Within r2SCAN, the (310) face of Ru₄AlSi₃ (Im-3m, #229) is found to have a specific surface energy of 2.5 J/m². Within phonons alone in r²SCAN, at 300 K, Ti₃VMoC₅ (R3m, #160) is found to have an electron MFP at 300 K from r²SCAN of 3.6 nm. Within r²SCAN with the coupling to phonons, Sc₃H₂S₂ (R-3m, #166) (spin-orbit: if heavy) is found to have a Sommerfeld coefficient γ (r2SCAN, SOC-corrected where applicable) of 7.94 mJ/(mol K²). Within r2SCAN, the (001) face of double perovskite Sr₂ScSbO₆ (P2₁/c, #14) is found to have a specific surface energy of 1.3 J/m². Within r2SCAN, Zr4N3H (Pm-3m) is found to have a logarithmic average phonon frequency ω_log in r2SCAN of 27.8 meV, a London penetration depth λ_L in the clean limit of 59 nm, a clean-limit coherence length (r2SCAN) of 31 nm, a relative width of the superconducting gap distribution on the Fermi surface (r2SCAN functional) of 29 % and a twice the first moment of the Eliashberg function α²F(ω) in r2SCAN of 1212 meV². Within r2SCAN, Ag₂ZnPtO₄ (P2/c, #13) (temperature: 300, grain: 50) is found to have a phonon thermal conductivity along the c axis at 300 K from r2SCAN Boltzmann transport calculations of 10.07 W m-1 K-1 and a κ_L/κ_L,bulk for a grain size of 50 nm (r2SCAN, 300 K) of 43 %. The (221) face of La₃AlPo₆ (Cmc2₁, #36) was studied in r2SCAN, where its specific surface energy equals 0.3 J/m². Cr₂ZrVO₆ (R3, #146) (temperature: 300) was studied in r2SCAN (remark: without scattering by spins), where its largest principal value of the r2SCAN BTE lattice thermal conductivity tensor at 300 K equals 17.64 W m-1 K-1, its mean κ_lat at 300 K with no phonon–isotope scattering (r2SCAN phonon BTE) equals 15.52 W m-1 K-1, its lattice thermal conductivity along the a axis at 300 K from the Boltzmann transport equation with r2SCAN equals 14.22 W m-1 K-1, its component of the lattice thermal conductivity tensor along b at 300 K (DFT-r2SCAN, BTE) equals 14.22 W m-1 K-1 and its phonon thermal conductivity along the c axis at 300 K from r2SCAN Boltzmann transport calculations equals 17.64 W m-1 K-1. Within r²SCAN with independent particles and r²SCAN's gap, where absorption reaches 1 per μm, rutile TiO₂ (P4₂/mnm, #136) (gap: own, wavelength: 589, thickness: 500) (remark: 0.53 eV above the gap) is found to have a threshold energy hν for an absorption coefficient of 1 per micron of 2.75 eV. The (100) face of Hg₃Te₂I₂ (I2₁3, #199) was studied in r²SCAN+rVV10, where its specific surface energy equals 0.3 J/m². The (001) face of Ag₂MgGeS₄ (I-4, #82) was studied in r2SCAN, where its specific surface energy equals 0.6 J/m². ScZr₅CuTe₂ (Amm2, #38) was studied in r²SCAN+rVV10, where its modulus of rigidity equals 61 GPa and its Young's modulus equals 155 GPa. CsW₂(NO₂)F₁₄ (P-1, #2) was studied in HSE06, where its theoretical smallest valence-to-conduction band separation at the same k-point equals 5.74 eV. Ag₂Pb₂Hg₂O₅ (Pnna, #52) (temperature: 300) was studied in Boltzmann equation in PET-MAD, on a structure that the potential relaxed and DFT didn't, where its isotropic average of the lattice thermal conductivity κ_l at 300 K from MLP-based BTE calculations equals 0.90 W m-1 K-1, its largest eigenvalue of the κ_l tensor at 300 K (MLIP + BTE) equals 1.08 W m-1 K-1, its lowest directional lattice thermal conductivity at 300 K from the Boltzmann transport equation with a machine-learning interatomic potential equals 0.55 W m-1 K-1, its ratio of κ_L along the most conductive direction to that along the least conductive at 300 K (Boltzmann transport, ML interatomic potential) equals 1.97, its isotopically pure mean κ_L at 300 K (MLIP, BTE) equals 0.90 W m-1 K-1 and its average phonon linewidth as a percentage of frequency at 300 K from a BTE calculation with a machine learning potential (MLP) equals 3.84 %. LiBO₂ (Pna2₁, #33) was studied in r2SCAN, where its modulus of rigidity equals 123 GPa and its Young's modulus equals 298 GPa. Within r2SCAN, PbTa2O6 (R-3m) is found to have a net spin moment of 0.0 μ_B/atom.